Cr2 Mo1 Pd9 (No. 123) | r2SCAN | modulus of the chromium nuclear quadrupole coupling e²Qq/h 1.54 MHz | highest-frequency Cr NQR line 0.772 MHz
Sb3 Se6 Te1 (No. 11) | r²SCAN+rVV10 | Se 4p orbital occupancy per atom 4.4 | occupied Se 4p band center relative to the Fermi level -3.44 eV